Computed values

## zirconia (Pnma)
B3LYP results
calculated band-gap energy: 6.3 eV
measured: ZrO2 (phase not stated): band gap = 5.8 eV